Simulation summary

| Crystal | Space group | Case | Theory | Remark | Result |
|---|---|---|---|---|---|
| hydroxylated (101) face of α-cristobalite SiO₂ with 4.9 OH nm⁻² present as single silanols | - | band of the Si-O stretch of O bonded to Mg and Si (one mode per cell) at the reacting site after the step Mg-O-H* + Hf(NMe2)4 → Mg-O-Hf(NMe2)3* + HNMe2 (earlier: MgCp2 binds at O-H and loses Cp as CpH, then H2O replaces the grafted group's Cp with OH, releasing CpH), 1.6 nm² cell | DFT-PBEsol | such values missed their lab check in r2SCAN+rVV10; the product may have lower forms | harmonic frequency 1092 cm⁻¹ |
| monoclinic HfO2 | P21/c | La on Hf's site next to W on Hf's site, in its lowest form at each charge | hybrid DFT (HSE06) | the supercell may bias an open shell's anisotropy; not checked against measurements | CTL (0/-1) referenced to the valence band edge, cell volume changed hydrostatically by -1.5% 3.801 eV; CTL (0/-1) referenced to the valence band edge, cell volume changed hydrostatically by +1.5% 3.682 eV; (0/-1) charge transition level above the VBM at +2% biaxial strain in the (001) plane 3.631 eV; (0/-1) charge transition level above the VBM at -1% strain under uniaxial stress along [100] 3.779 eV; (0/-1) charge transition level above the VBM at +1% strain under uniaxial stress along [100] 3.677 eV |